amorphous SiO2 with 4.1 OH per nm², reaction O-H* + MoF6 → O-MoF5* + HF at a full inhibitor layer of trimethoxy(propyl)silane (bound by Si(nPr)(OMe)3 + H* → SiC5H13O2* + CH4O; 2.8 per nm²), less one molecule per cell,, 1.45 nm² cell, gas at 10 Pa; transition-state theory on rev-vdW-DF2//r²SCAN+rVV10 (remark: not checked against measurements; one patch of a glass that a learned potential made; the slab has a lower form; with estimated vibrations); common logarithm of the net per-site reaction rate in s⁻¹ at 250 °C, competition from other reactions ignored -7.0; common logarithm of the net per-site reaction rate in s⁻¹ at 400 °C, competition from other reactions ignored -5.5; common logarithm of the net per-site reaction rate in s⁻¹ at 550 °C, competition from other reactions ignored -4.6
a-TiO2 slab with 4.1 surface OH per nm², reaction O-[C4H12NSi]* + HfCl4 → O-HfCl3* + [C4H12NSi]Cl* at a full inhibitor layer of bis(dimethylamino)dimethylsilane (bound by SiMe2(NMe2)2 + H* → SiC4H12N* + C2H7N; 2.0 per nm²), surface cell area 1.46 nm², p = 10 Pa; transition-state theory on HSE06-D3(BJ)//r²SCAN+rVV10 (remark: not checked against measurements; one patch of a glass that a learned potential made; the product can fall back, so it assumes a further step that takes 1 s; with estimated vibrations); common logarithm of the net per-site reaction rate in s⁻¹ at 150 °C, competition from other reactions ignored -6.0; common logarithm of the net per-site reaction rate in s⁻¹ at 250 °C, competition from other reactions ignored -5.0; common logarithm of the net per-site reaction rate in s⁻¹ at 350 °C, competition from other reactions ignored -6.1